Computed values

Formula	Space group	System	Functional	Result
MgZn7Se8	F-43m, No. 216	Na dopant on a Zn site, site 24g of an ordered alloy, 4 Se neighbours, ⟨d⟩ = 2.46 Å	DFT-r2SCAN	distance from the Na atom to its nearest neighbour, Se (charge 0) 2.63 Å; displacement of the Na atom from the lattice site (charge 0) 0.11 Å
MgZn3Se4	P-43m, No. 215	Na dopant on a Zn site, ordered alloy	DFT-HSE06	distance from the Na atom to its nearest neighbour, Se (charge +1) 2.59 Å; displacement of the Na atom from the lattice site (charge +1) 0.76 Å; distance from the Na atom to its nearest neighbour, Se (charge 0) 2.69 Å; displacement of the Na atom from the lattice site (charge 0) 0.14 Å; distance from the Na atom to its nearest neighbour, Se (charge -1) 2.68 Å; displacement of the Na atom from the lattice site (charge -1) 0.02 Å